Simulation summary

When a neutral Sr interstitial (Sr(i)) in SrRhCoO6 [P312] (27-atom cell, μ_i = μ_i(pure element)) is calculated with DFT-r2SCAN, the defect formation energy is -4.4 eV.
When Ir2Ni12CuAg [Cmmm] is calculated with BEEF-vdW (remark: doubtful: it includes the strain energy of another functional's geometry), the energy of formation is 0.1 eV per atom.
We ran r2SCAN+rVV10 on BiIO4 [Pca21] and found that its energy of formation is -0.9 eV per atom.
We ran HISS+SOC on a two-dimensional structure of CaTlI3 [P21/m] (1-layer-thick film) and found that its calculated band gap is 3.8 eV.
When a (110) slab of Hf3Zn2 [P4/mmm] (thickness t = 9.1 Å) is calculated with DFT-r2SCAN, the surface energy is 1.9 J/m².
We ran DFT-HSE06 on a (001) slab of MnPt2Cu6 [C2/m] (thickness t = 11.1 Å) (remark: not the ground state) and found that its density of states within about 0.2 eV of the Fermi level is 0.219 states/eV per atom, its spin polarisation near the Fermi level is -3.78 % and its largest spin moment on one atom is 4.263 μB.
We ran DFT-HSE06 on neutral N in an interstitial position (N(i)) in V6GeSb [Pm-3] (supercell of 32 atoms) and found that its density of states within about 0.4 eV of the Fermi level is 0.489 states/eV per atom.
We ran DFT-PBEsol on a H dopant on an O site (HO) (next to 1 Ge and 2 Si) in GeSiO4 [Cmmm] (1 of 16 replaced) and found that its substitution energy is 6.0 eV.